First-principles data

Q: What does r²SCAN give for a random alloy of Ti0.75Hf0.25CuSn [P63mc]?
A: The mean absolute spin magnetic moment within Ti atomic spheres is 0.36 Bohr magnetons.

Q: What does r²SCAN give for a random alloy of Mg0.75Ni0.25S [#225]?
A: The mean absolute spin magnetic moment within Ni atomic spheres is 1.46 Bohr magnetons.